Calculated properties

PBEsol run on CsCrSe2 (R-3m) finished: bulk modulus B0 = 49 GPa
PBEsol run on In5Ga2PSb6 (R3m) finished: bulk modulus B0 = 47 GPa
PET-OMat-S (machine-learned potential) run on intermetallic Nb5WPtAl (Pmm2) finished: bulk modulus B0 = 177 GPa
EAM (force field) run on intermetallic Cu8Au (Immm) finished: bulk modulus B0 = 113 GPa